Simulation summary

Compound  System  Theory  Remark  Result
amorphous In-Ga oxide (In:Ga = 2:1)  O atom (bonded to 2 In and 2 Ga at 1.90 to 2.30 Å), defect-free, quenched sample 4  r²SCAN with semicore states  such values missed their lab check; a learned potential made the glass  ¹⁷O QCC (C_Q) 2.93 MHz
amorphous Ga2O3 (a-Ga2O3)  O atom (bonded to 3 Ga at 1.81 to 2.09 Å), pristine, quenched model 5  r²SCAN with semicore states  such values missed their lab check; a learned potential made the glass; the sign means little, as η is near 1  ¹⁷O QCC (C_Q) -5.13 MHz
amorphous In-Ga-Zn oxide (In:Ga:Zn = 2:3:1)  O atom (bonded to 2 Ga and 1 Zn; 2.97 Å from the defect) at an O vacancy (charge +2; the missing O was bonded to 2 In, 1 Ga and 1 Zn; nearest metals In at 2.3 Å, In at 2.6 Å, Zn at 2.7 Å, Ga at 2.7 Å and In at 3.4 Å)  r²SCAN  such values missed their lab check; a learned potential made the glass  ¹⁷O QCC (C_Q) 6.08 MHz; asymmetry parameter η of the electric field gradient tensor 0.25
amorphous indium gallium zinc oxide with an atomic ratio of In:Ga:Zn = 1:4:1  O atom (bonded to 1 In and 2 Ga; 3.84 Å from the defect) at an O vacancy (charge 0; the missing O was bonded to 1 In and 3 Ga; nearest metals Ga at 1.5 Å, Ga at 2.0 Å, Ga at 2.4 Å, In at 2.5 Å and Ga at 3.2 Å)  HSE06 on r²SCAN geometries  such values missed their lab check; a learned potential made the glass  ¹⁷O QCC (C_Q) 4.25 MHz